Formula, Symmetry, Functional, Remark, Energy of mixing from Zr and Al in the Fm-3m structure [meV/atom]
Al1 Zr1, P4/mmm, LDA, doubtful: it includes the strain energy of another functional's geometry, -478.6